DFT results

- polar orthorhombic (Pca21) Hf0.5Zr0.5O2 with Fe on 6.25% of the cation sites and compensating vacancies on 1.56% of the O sites, stress-free, one quasi-random Hf15Zr15Fe2O63 cell, uniform polarization reversal with the polar and spacer layers swapping roles: r2SCAN (remark: not checked against measurements) ΔE(reversed − initial), same dopant site occupancy 13.3 meV per formula unit, Ps along c (ΔP/2) 46.3 μC/cm2
- Pca2_1 Hf₀.₅Zr₀.₅O₂:(La,Al) with 3.12% La and 3.12% Al on the cation sublattice and 1.56% charge-compensating V_O on the O sublattice, stress-free boundary conditions, one quasirandom Hf₁₅Zr₁₅LaAlO₆₃ simulation cell, whole-cell polarization switching that swaps polar and spacer layers: r2SCAN+rVV10 (remark: not checked against measurements) ΔE(reversed − initial), same dopant site occupancy 17.6 meV per formula unit, Ps along c (ΔP/2) 47.5 μC/cm2
- cation-codoped polar orthorhombic HfO₂ containing Lu (12.5% of cation sites) and Nb (12.5% of cation sites), stress-free boundary conditions, one quasirandom Hf₂₄Lu₄Nb₄O₆₄ simulation cell, whole-cell polarization switching that swaps polar and spacer layers: r2SCAN+rVV10 (remark: not checked against measurements) ΔE(reversed − initial), same dopant site occupancy -3.7 meV per formula unit, Ps along c (ΔP/2) 54.0 μC/cm2
- Pca2_1 HfO₂:(Y,Si) with 6.25% Y and 3.12% Si on the cation sublattice and 1.56% charge-compensating V_O on the O sublattice, stress-free boundary conditions, one quasirandom Hf₂₉Y₂SiO₆₃ simulation cell, whole-cell polarization switching that swaps polar and spacer layers: PBEsol (remark: not checked against measurements; includes an atom's hop to another site) ΔE(reversed − initial), same dopant site occupancy 21.4 meV per formula unit, Ps along c (ΔP/2) 44.7 μC/cm2
- polar orthorhombic (Pca21) ZrO2 with Sc on 6.25% of the cation sites and compensating vacancies on 1.56% of the O sites, (111) film at -2% biaxial strain, one quasi-random Zr30Sc2O63 cell, uniform polarization reversal through the tetragonal structure: r2SCAN+rVV10 (remark: not checked against measurements) ΔE(reversed − initial), same dopant site occupancy 0.8 meV per formula unit, Ps along c (ΔP/2) 52.7 μC/cm2, spontaneous polarization along the film normal 31.4 μC/cm2
- aluminum-doped HfO₂ in the polar Pca2_1 phase, Al on 6.25% of cation sites with compensating V_O on 1.56% of O sites, (001)-oriented film at -2% epitaxial strain, biaxial, one Hf₃₀Al₂O₆₃ special quasirandom structure, uniform switching in which polar layers become spacers and vice versa: PBEsol (remark: not checked against measurements) ΔE(reversed − initial), same dopant site occupancy 30.9 meV per formula unit, Ps along c (ΔP/2) 52.0 μC/cm2
- Ti-doped polar orthorhombic Hf₀.₅Zr₀.₅O₂ (Pca2₁) with Ti on 6.25% of cation sites, biaxially strained (+1%) (001) film, single Hf₁₅Zr₁₅Ti₂O₆₄ SQS, coherent polarization reversal through the tetragonal structure: r2SCAN+rVV10 (remark: not checked against measurements; the tetragonal structure is distorted) ΔE(reversed − initial), same dopant site occupancy 2.6 meV per formula unit, Ps along c (ΔP/2) 48.5 μC/cm2
- boron-doped ZrO₂ in the polar Pca2_1 phase, B on 6.25% of cation sites with compensating V_O on 1.56% of O sites, 0 GPa, one Zr₃₀B₂O₆₃ quasirandom supercell, spatially uniform +P to −P switching, tetragonal pathway: PBEsol (remark: not checked against measurements; the tetragonal structure is distorted) ΔE(reversed − initial), same dopant site occupancy 6.5 meV per formula unit, Ps along c (ΔP/2) 46.3 μC/cm2
- aluminum-doped Hf₀.₅Zr₀.₅O₂ in the polar Pca2_1 phase, Al on 6.25% of cation sites with compensating V_O on 1.56% of O sites, (111)-oriented film at +1% epitaxial strain, biaxial, one Hf₁₅Zr₁₅Al₂O₆₃ special quasirandom structure, uniform switching in which polar layers become spacers and vice versa: LDA (remark: not checked against measurements) ΔE(reversed − initial), same dopant site occupancy 28.2 meV per formula unit, Ps along c (ΔP/2) 45.1 μC/cm2
- cation-codoped polar orthorhombic HfO₂ containing Y (6.25% of cation sites) and Nb (6.25% of cation sites), stress-free boundary conditions, one quasirandom Hf₂₈Y₂Nb₂O₆₄ simulation cell, whole-cell polarization switching that swaps polar and spacer layers: LDA (remark: not checked against measurements) ΔE(reversed − initial), same dopant site occupancy -1.3 meV per formula unit, Ps along c (ΔP/2) 56.6 μC/cm2
- polar orthorhombic (Pca21) HfO2 with N on 3.12% of the anion sites and compensating vacancies on 1.56% of the O sites, stress-free, Hf32O61N2 cell, uniform polarization reversal with the polar and spacer layers swapping roles: PBEsol (remark: not checked against measurements) ΔE(reversed − initial), same dopant site occupancy 33.1 meV per formula unit, Ps along c (ΔP/2) 52.3 μC/cm2
- polar orthorhombic (Pca21) ZrO2 with Te on 3.12% of the cation sites, stress-free, one quasi-random Zr31TeO64 cell, uniform polarization reversal with the polar and spacer layers swapping roles: r2SCAN (remark: not checked against measurements) ΔE(reversed − initial), same dopant site occupancy 0.0 meV per formula unit, Ps along c (ΔP/2) 49.7 μC/cm2
- Pca2_1 ZrO₂:(La,Si) with 6.25% La and 3.12% Si on the cation sublattice and 1.56% charge-compensating V_O on the O sublattice, 0 GPa, one Zr₂₉La₂SiO₆₃ quasirandom supercell, spatially uniform +P to −P switching, tetragonal pathway: LDA (remark: not checked against measurements) ΔE(reversed − initial), same dopant site occupancy 23.5 meV per formula unit, Ps along c (ΔP/2) 41.2 μC/cm2
- lead-doped HfO₂ in the polar Pca2_1 phase, Pb on 3.12% of cation sites with compensating V_O on 1.56% of O sites, stress-free boundary conditions, one quasirandom Hf₃₁PbO₆₃ simulation cell, whole-cell polarization switching that swaps polar and spacer layers: PBEsol (remark: not checked against measurements) ΔE(reversed − initial), same dopant site occupancy 24.6 meV per formula unit, Ps along c (ΔP/2) 50.9 μC/cm2
- cation-codoped polar orthorhombic HfO₂ containing Y (12.5% of cation sites) and Nb (12.5% of cation sites), stress-free boundary conditions, one quasirandom Hf₂₄Y₄Nb₄O₆₄ simulation cell, whole-cell polarization switching that swaps polar and spacer layers: LDA (remark: not checked against measurements) ΔE(reversed − initial), same dopant site occupancy -4.9 meV per formula unit, Ps along c (ΔP/2) 56.1 μC/cm2
- magnesium-doped ZrO₂ in the polar Pca2_1 phase, Mg on 3.12% of cation sites with compensating V_O on 1.56% of O sites, biaxially strained (+2%) (001) film, single Zr₃₁MgO₆₃ SQS, coherent polarization reversal through the tetragonal structure: LDA (remark: not checked against measurements; the tetragonal structure is no minimum here, so the path may pass by others) ΔE(reversed − initial), same dopant site occupancy 6.7 meV per formula unit, Ps along c (ΔP/2) 46.2 μC/cm2